Crystal & Symmetry & System & Theory & Remark & Result \\
\hline
germanium & Fd-3m, cubic & Ga_Ge at the 90° Shockley partial, Burgers vector 1/6⟨112⟩, line along ⟨110⟩, glide plane (111), core structure: glide set, with the single-period reconstruction, one defect per 16.1 Å of line & DFT (r2SCAN) & this method missed its lab check in Si & E$_{b}$ to the dislocation (q = -1, E$_{b}$ > 0 attractive) 0.22 eV \\
gallium arsenide & F-43m, cubic & interstitial H at the Ga core of the vacancy-type Frank partial dislocation, 1/3⟨111⟩ partial dislocation, line along ⟨110⟩, fault in the (111) plane, core configuration of lowest energy found, periodic images of the defect 16.0 Å apart along the line & dielectric-dependent r²SCAN hybrid on r²SCAN geometries & the same calculation in r2SCAN missed its lab check in Si; includes the potential of a charged line, which depends on the cell & E$_{b}$ to the dislocation (q = +1, E$_{b}$ > 0 attractive) 1.36 eV \\
silicon carbide & F-43m, cubic & P_Si substitutional defect at a 90° Shockley partial with Si core, Burgers vector 1/6⟨112⟩, line along ⟨110⟩, glide plane (111), core structure: glide set, with the double-period reconstruction, one defect per 12.3 Å of line & DFT (r2SCAN) & this method missed its lab check in Si & dislocation binding energy for a Fermi level 0.52 eV above the valence band maximum, positive if attractive 0.72 eV; dislocation binding energy for a Fermi level 1.72 eV above the valence band maximum, positive if attractive 0.72 eV \\
Si & Fd-3m & interstitial Zr at the perfect 60° dislocation, Burgers vector 1/2⟨110⟩, line along ⟨110⟩, glide plane (111), core structure: glide set, with a 5/7 ring and its core atoms paired along the line, one defect per 15.4 Å of line & DFT (r2SCAN) & this method missed its lab check & dislocation binding energy for a Fermi level 0.21 eV above the valence band maximum, positive if attractive 1.53 eV; dislocation binding energy for a Fermi level 0.34 eV above the valence band maximum, positive if attractive 1.55 eV \\
gallium phosphide & F-43m, cubic & Cu interstitial at the P-core Lomer dislocation, Burgers vector 1/2⟨110⟩, line along ⟨110⟩, glide plane (001), core structure: 5/7 ring, one defect per 15.4 Å of line & DFT (r2SCAN) & this method missed its lab check in Si; may be much too strong, as the cell's other dislocations add to the shear; includes the potential of a charged line, which depends on the cell; the crystal between the cell's cores is strongly sheared & E$_{b}$ to the dislocation (q = +1, E$_{b}$ > 0 attractive) 0.11 eV; E$_{b}$ to the dislocation (q = -1, E$_{b}$ > 0 attractive) 2.24 eV \\
Ag & Fm-3m & Mn on Ag's site at the 1/2⟨110⟩ edge dislocation, Burgers vector 1/2⟨110⟩, line along ⟨112⟩, glide plane (111), one defect per 9.9 Å of line & DFT-PBEsol & the same calculation in r2SCAN missed its lab check; only the best place tried, as it's hardly bound or is repelled & E$_{b}$ to the dislocation, positive if attractive 0.01 eV \\
carbon & Fd-3m, cubic & N_C at the 90° Shockley partial, Burgers vector 1/6⟨112⟩, line along ⟨110⟩, glide plane (111), core structure: glide set, with the double-period reconstruction, one defect per 10.1 Å of line & HSE06 on r²SCAN geometries & the same calculation in r2SCAN missed its lab check in Si & dislocation binding energy for a Fermi level 0.01 eV above the valence band maximum, positive if attractive 0.43 eV; dislocation binding energy for a Fermi level 4.81 eV above the valence band maximum, positive if attractive 3.19 eV \\
InP & F-43m & As on In's site at the In core of the 90° Shockley partial, Burgers vector 1/6⟨112⟩, line along ⟨110⟩, glide plane (111), core structure: glide set, with the double-period reconstruction, one defect per 16.7 Å of line & HSE06 on r²SCAN geometries & the same calculation in r2SCAN missed its lab check in Si & E$_{b}$ to the dislocation (q = 0, E$_{b}$ > 0 attractive) 1.31 eV \\
aluminum nitride & P6$_{3}$mc, hexagonal & Co substituting for Al at a c-type threading screw dislocation (TSD), Burgers vector b = [0001], ξ ∥ [0001], most stable core structure found, defect spacing of 10.0 Å along the dislocation line & DFT (r2SCAN) & this method missed its lab check in Si & E$_{b}$ to the dislocation (q = -1, E$_{b}$ > 0 attractive) 2.09 eV; E$_{b}$ to the dislocation (q = 0, E$_{b}$ > 0 attractive) 2.47 eV; E$_{b}$ to the dislocation (q = -2, E$_{b}$ > 0 attractive) 3.65 eV \\
tantalum & Im-3m, cubic & Au_Ta at the 71° mixed 1/2⟨111⟩ dislocation, 1/2⟨111⟩(110) slip system, dislocation line along ⟨111⟩, one defect every 8.5 Å along the dislocation & DFT-PBEsol & the same calculation in r2SCAN missed its lab check & E$_{b}$ to the dislocation, positive if attractive 0.13 eV \\
zirconium & P6$_{3}$/mmc, hexagonal & interstitial O atom at a prismatic edge dislocation with b = 1/3⟨11-20⟩, 1/3⟨11-20⟩(1-100) slip system, line direction ξ = [0001], 1 defect per 10.2 Å of line length & r²SCAN on PBEsol geometries & this method missed its lab check in other metals & E$_{b}$ to the dislocation, positive if attractive 0.08 eV \\
tungsten & Im-3m, cubic & Y_W at the 71° mixed 1/2⟨111⟩ dislocation, 1/2⟨111⟩(110) slip system, dislocation line along ⟨111⟩, one defect every 8.2 Å along the dislocation & DFT-PBEsol & the same calculation in r2SCAN missed its lab check & E$_{b}$ to the dislocation, positive if attractive 1.64 eV \\
zinc selenide & F-43m, cubic & Cu_Zn substitutional defect at a 30° Shockley partial with Zn core, Burgers vector 1/6⟨112⟩, line along ⟨110⟩, glide plane (111), core structure: glide set, unreconstructed, one defect per 16.0 Å of line & HSE06 on r²SCAN geometries & the same calculation in r2SCAN missed its lab check in Si; includes the potential of a charged line, which depends on the cell & dislocation binding energy for a Fermi level 0.62 eV above the valence band maximum, positive if attractive 0.89 eV; dislocation binding energy for a Fermi level 2 eV above the valence band maximum, positive if attractive 0.91 eV \\
zinc oxide & P6$_{3}$mc, hexagonal & Na interstitial at the a+c mixed threading dislocation core, Burgers vector b = 1/3⟨11-23⟩, ξ ∥ [0001], glide plane (1-100), most stable core structure found, defect spacing of 10.4 Å along the dislocation line & DFT (r2SCAN) & this method missed its lab check in Si; may not be converged with the cell's size & dislocation binding energy for a Fermi level 0.11 eV above the valence band maximum, positive if attractive 1.40 eV; dislocation binding energy for a Fermi level 1.19 eV above the valence band maximum, positive if attractive 1.40 eV \\
aluminum arsenide & F-43m, cubic & As-site O at the 90° Al-core Shockley partial, Burgers vector 1/6⟨112⟩, line along ⟨110⟩, glide plane (111), core structure: glide set, with the double-period reconstruction, one defect per 16.1 Å of line & DFT (r2SCAN) & this method missed its lab check in Si; includes the potential of a charged line, which depends on the cell & dislocation binding energy for a Fermi level 0.78 eV above the valence band maximum, positive if attractive 1.47 eV; dislocation binding energy for a Fermi level 1.29 eV above the valence band maximum, positive if attractive 1.32 eV \\